[PET-OMAD-S+D3(BJ) (machine-learned potential)] BiSbI5Br, nanosheet (remark: doubtful: the cell and its end members may not have kept one structure): enthalpy of mixing from the two-dimensional end members BiSbI6 and BiSbBr6 of the same structure type = 0.933 meV per atom
[MACE-MPA-0 (machine-learned potential)] BiSbIBr5, sheet (remark: doubtful: the cell and its end members may not have kept one structure): enthalpy of mixing from the two-dimensional end members BiSbI6 and BiSbBr6 of the same structure type = 2.099 meV per atom
[PET-OMAD-S+D3(BJ) (machine-learned potential)] BiSbI3Br3, sheet (remark: doubtful: the cell and its end members may not have kept one structure): enthalpy of mixing from the two-dimensional end members BiSbI6 and BiSbBr6 of the same structure type = 1.055 meV per atom